DFT results

Crystal	System	Theory	Remark	Average change in zinc 2p binding energy from its perfect-crystal value for 4 atoms 2.8 Å from the defect center (initial-state approximation) [eV]	Zn 2p binding energy shift relative to defect-free bulk in the initial-state approximation (single atom 4.0 Å from the defect centre) [eV]	Average change in zinc 2p binding energy from its perfect-crystal value for 2 atoms 4.6 Å from the defect center (initial-state approximation) [eV]
B4 OZn	magnesium–magnesium complex (Mg<sub>Zn</sub>–Mg<sub>Zn</sub>), in the q = 0 charge state	r2SCAN meta-GGA	such values missed their lab check, which had only other elements	0.02	0.02	0.01